Computed values

Crystal; Space group; System; Method; Remark; Result
alpha-alumina; R-3c; O_i-O_i pair, in its lowest form at each charge; HSE06; not checked against measurements; "ΔE_f (q = 0) at a hydrostatic volume change ΔV/V_0 = -1.5% 611 meV; ΔE_f (q = 0) at a hydrostatic volume change ΔV/V_0 = +1.5% -600 meV; ΔE_form (-2% biaxial strain, (001) plane, q = 0) 539 meV; ΔE_form (+2% biaxial strain, (001) plane, q = 0) -707 meV; strain-induced shift in formation energy for the lowest-energy defect orientation, uniaxial stress along [100], -1% strain, q = 0 106 meV; strain-induced shift in formation energy for the lowest-energy defect orientation, uniaxial stress along [100], +1% strain, q = 0 -132 meV"
polar orthorhombic (Pca21) HfO2 with La on 3.12% of the cation sites and Ta on 3.12% of the cation sites; -; stress-free, one quasi-random Hf30LaTaO64 cell, uniform polarization reversal with oxygen crossing the cation planes, through Pbcm; HSE06 on r²SCAN+rVV10 geometries; not checked against measurements; barrier height for polarization switching 190.3 meV per formula unit
Si-terminated NiSi2(111) surface with one Si atom at 4.6 Å depth replaced by Mo; -; Mo relaxes off the site; rev-vdW-DF2; this method missed its lab check on pure metals; substitutional formation energy E_form (Mo supplied by solid molybdenum, Si removed to solid silicon) 0.83 eV
dissociative attachment process e + TiF3 → F⁻ + TiF2 in the gas phase; -; -; r²SCAN-D4//ωB97X-D3(BJ); not checked against measurements; thermochemical threshold at 0 K 3.17 eV
monoclinic rhodium(III) iodide (RhI3); C2/m; -; rev-vdW-DF2; not checked against measurements; heat of formation (from solid Rh and I₂ gas) -0.56 eV/atom
reaction CHCCHO* + O* → CHCCO* + OH* on the Cu(111) surface; -; -; r²SCAN+rVV10//rev-vdW-DF2; the same calculation in rev-vdW-DF2 missed its lab check; activation barrier from reactants adsorbed at infinite separation 1.19 eV
layered hexagonal (held flat) AlN with Er on 16.7% of the cation sites; -; stress-free, one quasi-random Al40Er8N48 cell; r²SCAN+rVV10; -; "CN_eff(Al) 4.3; mean bond distance of Al to its bonded neighbours 1.958 Å; CN_eff(Er) 4.9; mean bond distance of Er to its bonded neighbours 2.202 Å; CN_eff(N) 4.2; mean bond distance of N to its bonded neighbours 1.980 Å"
iridium (Ir); -; r2SCAN structure; r²SCAN with spin–orbit coupling; -; mean Fermi velocity v_F 8.18 ×10⁵ m/s
amorphous Ga-Zn oxide (Ga:Zn = 1:2); -; "O atom (bonded to 2 Ga and 2 Zn; to 1 Ga and 2 Zn without the defect; 2.84 Å from the defect) at interstitial H (charge -1; as H on metal; nearest metals Ga at 1.5 Å, Zn at 2.2 Å, Zn at 2.3 Å, Zn at 2.9 Å and Zn at 3.4 Å)"; r2SCAN; "such values missed their lab check; a learned potential made the glass; usually not the lowest form at this charge"; "¹⁷O C_Q 3.03 MHz; η (EFG) 0.15"
the gas-phase dissociative electron attachment e⁻ + GeCl3(NSi2H6) → GeCl3⁻ + NSi2H6; -; -; B2GP-PLYP-D3(BJ)//ωB97X-D3(BJ); not checked against measurements; thermochemical threshold at 0 K 0.18 eV
clean NiAl(110) surface; -; "C atom (bonded to O and Ni; one of 2 alike) of intact adsorbed Ni(CO)4, coverage 1.08 per nm²"; r²SCAN ΔSCF on r²SCAN+rVV10 geometries; "its lab check passed, but had no case like this; partly dissociated, with a bond stretched by over 18%; at best metastable, as a reacted form is lower"; E_B(C 1s) (E_F = 0, calibrated to one experimental line) 286.48 eV
amorphous SiO2 slab carrying 4.1 F atoms per nm² of surface; -; "etch step (*O)SiF3 + ClF3(g) → *OClF2 + SiF4(g) (ClF3 breaking the last Si-O back bond; once the site has reacted with 1 HF), at the Si that starts bonded to F at 1.56, F at 1.57, F at 1.57 and O at 1.61 Å, whose 1.61 Å bond breaks, 1.45 nm² cell"; transition-state theory on rev-vdW-DF2//r²SCAN+rVV10; "r2SCAN+rVV10 missed its lab check on barriers; a lower path may exist; one patch of a glass that a learned potential made; one site of one small amorphous model; the surface is metastable, as it has a lower form"; "log10 of the reaction rate per free site in s⁻¹ from the gas phase at 1 Torr and 25 °C -4.7; log10 of the reaction rate per free site in s⁻¹ from the gas phase at 1 Torr and 250 °C -2.7; log10 of the reaction rate per free site in s⁻¹ from the gas phase at 1 Torr and 600 °C -1.4; log10 of the rate constant in s⁻¹ for reaction from the adsorbed state at 25 °C 4.2; log10 of the rate constant in s⁻¹ for reaction from the adsorbed state at 250 °C 7.0"
gas-phase reaction Al(C2H5)Cl2 → Al(CH2)Cl2 + CH3; -; -; a collision-limit estimate on ωB97M-V//PBE0-D3(BJ) with Lindemann falloff; not checked against measurements; log10 of the upper limit to the rate constant in s⁻¹ at 300 °C in 100 Pa of N2 -13.4
amorphous indium-gallium oxide (1:5 In:Ga); -; "O atom (bonded to 1 In and 2 Ga; 3.54 Å from the defect) at interstitial H (charge +1; as a hydroxyl; nearest metals Ga at 2.4 Å, Ga at 2.5 Å, In at 2.7 Å, Ga at 2.8 Å and Ga at 3.0 Å)"; r2SCAN; "such values missed their lab check; a learned potential made the glass"; "¹⁷O C_Q -4.36 MHz; η (EFG) 0.77"
HfCp2Cl2 adsorbed on diamond(100)-(2×1), with one H on each dimer atom; -; coverage 0.99 per nm², intact; ωB97M-V//r²SCAN+rVV10; not checked against measurements; E_ad (negative values indicate attraction to the surface) -0.79 eV
organosilicate glass (SiCOH) with CH3/Si = 1/3 (Si30C10O55H30 model); -; reaction Si-CH3 + NH3 → Si-NH2 + CH4 of one molecule with one Si-CH3 bond, mean over 3 typical bonds; r²SCAN+rVV10; "this method missed its lab check on reaction energies; the glass is a bond-switching model"; reaction energy ΔE (from the isolated molecule and bare glass, byproduct released as gas, negative if favorable) -0.67 eV